Computed values

Within DFT-HSE06, monoclinic calcium vanadium oxide (CaV₂O₆) (space group C2/m, monoclinic) (+1% uniaxial strain along [001]) is found to have a computed smallest direct gap of 4.541 eV. Within PBE+D3(BJ), monoclinic SbAsF₆ (space group Pm, monoclinic) (+5.4% shear strain between [100] and [010]) is found to have a computed smallest direct gap of 5.045 eV. Experiment gives Si3N4 (γ, spinel, Fd-3m) a band gap of 5.05 eV. Within DFT (LDA), β-Si₃N₄ is found to have a computed smallest direct gap of 4.281 eV. HfCl4 (space group P2/c) (+1% uniaxial strain along [100]) was studied in DFT (LDA), where its computed smallest direct gap equals 3.480 eV. An isolated sheet of ordered W₀.₂₅Mo₀.₇₅O₃ was studied in DFT-PBEsol (remark: doubtful: the gap is so narrow that the bands may be crossed or inverted), where its computed smallest direct gap equals 0.958 eV. Within DFT (LDA), orthorhombic ordered SrZr₀.₅Ti₀.₅O₃ (space group Pmm2, orthorhombic) is found to have a computed smallest direct gap of 2.771 eV. trigonal ordered MoSe₀.₅Te₁.₅ (space group P3m1, trigonal) was studied in HSE06@PBE, where its computed smallest direct gap equals 1.370 eV. WN2 (space group Fd-3m) (+4.5% uniaxial strain along [001]) was studied in DFT-PBE, where its computed smallest direct gap equals 0.627 eV.